| formula | case | method | remark | result |
|---|---|---|---|---|
| N vacancy near the interface of a Si3N4 layer on the polar faces of GaN | 1.4 Å into the amorphous Si3N4 from interface 2, the N face, (000-1), of GaN against Si3N4, at a site bonded to 3 Si | HSE06 | one site in one model | total spin magnetization in charge state +1 0.00 μ_B; nearest Si–Si spacing across the vacancy for q = +1 2.38 angstrom |
| Ga vacancy near the interface of Al2O3 on GaN(0001) | 3.4 Å into the GaN from interface 1, the Ga face, (0001), of GaN against Al2O3, at a site bonded to 4 N | HSE06 | one site in one model | total spin magnetization in charge state -2 1 μ_B; nearest N–N spacing across the vacancy for q = -2 3.45 angstrom; peak single-atom spin from Hirshfeld population analysis, on N, in the -2 charge state 0.74 μ_B |
| an O vacancy near the interface of amorphous Al2O3 on amorphous InGaZn4O7 | 0.1 Å into the amorphous Al2O3 from interface 1, at a site bonded to 2 Al + 2 Zn | HSE06 | one site in one model | total spin magnetization in charge state 0 0.00 μ_B; nearest Zn–Zn spacing across the vacancy for q = 0 2.55 angstrom |
| Ga on Hf's site near the interface of amorphous HfO2 on amorphous InGaZn4O7 | 3.8 Å into the amorphous HfO2 from interface 1, at a site bonded to 7 O | HSE06 | one site in one model | total spin magnetization in charge state 0 1 μ_B; shortest bond distance from the Ga atom, to a neighbouring O, charge state 0 1.761 angstrom; partial charge of the gallium atom from intrinsic atomic orbitals, charge state 0 1.07 e; peak single-atom spin from Hirshfeld population analysis, on O, in the 0 charge state 0.65 μ_B |
| interstitial H near the interface of Hf0.5Zr0.5O2/SiO2 on Si(001) | 1.4 Å into the amorphous Hf0.5Zr0.5O2 from interface 3, the second interface of SiO2 with Hf0.5Zr0.5O2, bonded to 1 O at charge +1, bonded to 2 Hf + 1 Zr at charge -1 | HSE06 | one site in one model | total spin magnetization in charge state +1 0.00 μ_B; shortest bond distance from the H atom, to a neighbouring O, charge state +1 0.976 angstrom; partial charge of the hydrogen atom from intrinsic atomic orbitals, charge state +1 0.39 e |
| Si vacancy near the interface of pseudomorphic Si0.75Ge0.25 on Si(001) | 0.7 Å into the Si from interface 1, at a site bonded to 4 Si | HSE06 | one site in one model | total spin magnetization in charge state +1 1 μ_B; nearest Si–Si spacing across the vacancy for q = +1 3.01 angstrom; peak single-atom spin from Hirshfeld population analysis, on Si, in the +1 charge state 0.44 μ_B |
| near-interfacial V_O defect with one H atom added, a-HfO2 on a-In3GaZn2O8 | 2.9 Å into the amorphous In3GaZn2O8 from interface 1 | HSE06 | one site in one model; the passivant doesn't stay bonded at the defect; its depth differs with its charge | total spin magnetization in charge state +3 0.00 μ_B; shortest bond distance from the H atom, to a neighbouring O, charge state +3 0.998 angstrom; partial charge of the hydrogen atom from intrinsic atomic orbitals, charge state +3 0.37 e |
| a Si dangling bond (backed by two Si and one Ge) near the interface of HfO2/SiO2 on Si0.75Ge0.25(001) strained to Si | 0.5 Å into the Si0.75Ge0.25 from interface 1, the upper (001) face of Si0.75Ge0.25 against SiO2 | HSE06 | one site in one model | total spin magnetization in charge state 0 1 μ_B; nearest-neighbor distance of the Si atom, to Si, charge state 0 2.346 angstrom; partial charge of the silicon atom from intrinsic atomic orbitals, charge state 0 -0.02 e; peak single-atom spin from Hirshfeld population analysis, on Si, in the 0 charge state 0.59 μ_B |
| interstitial H near the interface of GeO2 on Ge(001) | 3.7 Å into the amorphous GeO2 from interface 1, bonded to 1 O at charge +1, bonded to 1 O at charge -1 | HSE06 | one site in one model; the H stays a proton, with its electrons on the stack's own atoms | total spin magnetization in charge state 0 1 μ_B; shortest bond distance from the H atom, to a neighbouring O, charge state 0 0.976 angstrom; partial charge of the hydrogen atom from intrinsic atomic orbitals, charge state 0 0.39 e; peak single-atom spin from Hirshfeld population analysis, on Ge, in the 0 charge state 0.49 μ_B |
| interstitial H near the interface of amorphous Al2O3 on amorphous InGaZnO4 | 2.1 Å into the amorphous InGaZnO4 from interface 1, bonded to 1 O at charge +1, bonded to 1 Zn at charge -1 | HSE06 | one site in one model | total spin magnetization in charge state +1 0.00 μ_B; shortest bond distance from the H atom, to a neighbouring O, charge state +1 0.968 angstrom; partial charge of the hydrogen atom from intrinsic atomic orbitals, charge state +1 0.38 e |
| vacant O site with NH introduced, located close to where amorphous SiO2 meets amorphous InGaZnO4 in model 2 | 6.6 Å into the amorphous InGaZnO4 from interface 1 | HSE06 | one site in one model; the passivant doesn't stay bonded at the defect | total spin magnetization in charge state +1 1 μ_B; peak single-atom spin from Hirshfeld population analysis, on N, in the +1 charge state 0.72 μ_B |
| O vacancy next to 2 substitutional N on 2 neighboring O sites, near the interface of amorphous HfO2 on amorphous InGa3Zn2O8 | 0.7 Å into the amorphous InGa3Zn2O8 from interface 1 | HSE06 | one site in one model; the defect moves or rebonds away from this site | total spin magnetization in charge state +4 2 μ_B; peak single-atom spin from Hirshfeld population analysis, on N, in the +4 charge state 1.20 μ_B |